DFT results

r²SCAN+rVV10 gives a Ti₂RuCoSi₂(100) slab in #31 (5.7 Å film) a calculated E_gap of 0.0 eV.
DFT-HSE06 gives a MgNb₂Rh₃(101) slab in #123 (11.2 Å film) an electronic density of states near the Fermi level (within about 0.2 eV) of 0.501 states/eV per atom.
SOGGA gives a PtAg₈(001) slab in #139 (4.0 Å film) (remark: doubtful) a work function φ of 4.6 eV.
r²SCAN+D3(BJ) predicts that Nb5IrRh4 in P4/mmm has an E_form of -0.5 eV/atom.
r²SCAN+rVV10 predicts that barium cuprate in #152 has a calculated E_gap of 0.0 eV.
DFT-HSE06 predicts that an InSbTe₂(11-20) slab in #160 (6.4 Å film) has a calculated minimum vertical band gap of 0.239 eV.
r²SCAN+SOC predicts that a Mg₃PtAl₃Ge₂(10-10) slab in #189 (17.5 Å film) has a work function φ of 3.9 eV.
BLYP predicts that a thin film exposing the (110) face of TaOsSb (about 13 Å thick (on the ordered crystal's own axes), with As for the outermost Sb) has a work function φ of 3.6 eV.
MVS gives the neutral arsenic vacancy (VAs) (next to 3 Al and 3 In) in ordered In₀.₇₅Al₀.₂₅As in #166 (32-atom cell) (remark: doubtful) an electronic density of states near the Fermi level (within about 0.4 eV) of 0.241 states/eV per atom.
DFT-PBEsol predicts that the (110) surface of Nb5S2 in I4/mmm (11.8 Å film) has a work function φ of 4.2 eV.
DFT-PBEsol gives a Ba₂AuCu(010) slab in #38 (6.8 Å film) a calculated E_gap of 0.0 eV.
DFT-r2SCAN gives an OsRuP₄(110) slab in #10 (5.0 Å film) a ⟨d_NN⟩ of 2.263 Å, a height difference between the highest and lowest nuclei in the film of 2.963 Å and a smallest interatomic separation of 2.192 Å.